Formula  Functional  a-axis length [Å]  c-axis length [Å]  experiment
α-Dy  HSE06+D3  3.534  5.633  a = 3.59, c = 5.651 Å (hcp)